{"compound": "Ni3Sn-type MoRh3", "method": "r²SCAN", "resistivity times mean free path along worst axis [×10⁻¹⁶ Ω m²]": 9.75}
{"compound": "monoclinic tristrontium tungstate", "space_group": "No. 14", "method": "r²SCAN", "hole mass (at 15° from the normal to the ab plane) [m_e]": 4.4, "hole mass (along b) [m_e]": 4.5, "hole mass (at 15° from a) [m_e]": 9.2}
{"compound": "tetragonal Ba2O4Rh", "space_group": "No. 139", "method": "r²SCAN", "mean Bader charge (Ba) [e]": 1.55, "mean Bader charge (Rh) [e]": 1.57, "mean Bader charge (O) [e]": -1.17}
{"compound": "3R-molybdenum disulphide", "method": "GW (G₀W₀@r²SCAN)", "calculated least direct gap [eV]": 2.10, "quasiparticle weight at valence top": 0.75, "quasiparticle weight at conduction bottom": 0.74, "calculated band gap with spin-orbit coupling [eV]": 1.37, "calculated least direct gap with spin-orbit coupling [eV]": 2.02}
{"compound": "tetragonal MgPt2Sc3", "space_group": "No. 123", "method": "r²SCAN", "unscreened plasma energy of free electrons [eV]": 4.82, "least unscreened plasma energy over polarisations [eV]": 3.18, "lowest plasmon [eV]": 12.24, "plasmonic quality −ε1/ε2 at 633 nm": 0.37, "sunlight absorbed by an opaque piece [%]": 40, "daylight through a 10 nm film [%]": 40}
{"compound": "NdFe2Si2", "space_group": "I4/mmm", "method": "r²SCAN", "interband ε2 (0.5 eV)": 42, "interband ε2 (0.75 eV)": 31, "interband ε2 (1 eV)": 26, "interband ε2 (1.25 eV)": 22, "interband ε2 (1.5 eV)": 19, "interband ε2 (2 eV)": 14}
{"compound": "cubic Ga6La2Ni", "space_group": "No. 225", "method": "r²SCAN", "unscreened plasma energy of free electrons [eV]": 3.97, "lowest plasmon [eV]": 13.77, "sunlight absorbed by an opaque piece [%]": 39, "daylight through a 10 nm film [%]": 16, "mean interband ε2 from 800 to 2500 nm": 38}
{"compound": "MnNi3Al2", "space_group": "P-3m1", "method": "r²SCAN", "permittivity at 633 nm (ε1)": -2.4, "permittivity at 633 nm (ε2)": 17}
{"compound": "orthorhombic B4Ru6YZr", "space_group": "No. 47", "method": "r²SCAN", "magnetisation [T]": 0.010, "spin polarisation at Fermi level [%]": 3}
{"compound": "triclinic BaF6Nb", "space_group": "No. 2", "method": "r²SCAN", "net moment [μB/atom]": 0.0}
{"compound": "tetragonal BaPt2Y", "space_group": "No. 123", "method": "r²SCAN", "absorption of a small sphere in water (400 to 700 nm) [μm²/μm³]": 15, "absorption of a small sphere in water (700 to 1350 nm) [μm²/μm³]": 7.9}
{"compound": "monoclinic F6Hg3Se2V", "space_group": "No. 12", "method": "HSE06", "sizes of the largest moments within atomic spheres (V) [μB]": 0.79}
{"compound": "trigonal Br6LiPbPu", "space_group": "No. 163", "method": "r²SCAN+U", "mean Bader basin volume (Li) [Å³]": 4.0, "mean Bader basin volume (Pb) [Å³]": 25.9, "mean Bader basin volume (Pu) [Å³]": 21.6, "mean Bader basin volume (Br) [Å³]": 40.1}
{"compound": "monoclinic Ir6MnTi5", "space_group": "No. 10", "method": "r²SCAN", "electrons per atom (filled shells, Ti 3d)": 2.8, "band centre from the Fermi level (filled shells, Ti 3d) [eV]": -3.02, "electrons per atom (filled shells, Mn 3d)": 5.5, "band centre from the Fermi level (filled shells, Mn 3d) [eV]": -3.26, "electrons per atom (filled shells, Ir 5d)": 8.0, "band centre from the Fermi level (filled shells, Ir 5d) [eV]": -3.62}
{"compound": "monoclinic Ge2Hf2Pd", "space_group": "No. 12", "method": "r²SCAN", "volume [Å³/atom]": 17}
{"compound": "tetragonal AlNb2Pt9", "space_group": "No. 123", "method": "r²SCAN", "states at the Fermi level per eV per atom of its element (Nb 4d)": 1.91, "states at the Fermi level per eV per atom of its element (Pt 5d)": 0.31, "states at the Fermi level per eV per atom of its element (Al 3p)": 0.39}